## Na₂LaNdSe₄ [#10]
r2SCAN+rVV10 results
heat of formation: -1.99 eV atom⁻¹

## Y₂RhIr₃Ga₄ [#115], 193Ir nuclear gamma resonance (NGR) spectrum
r2SCAN meta-GGA results
mean IS (vs. metallic Ir): 0.76 mm/s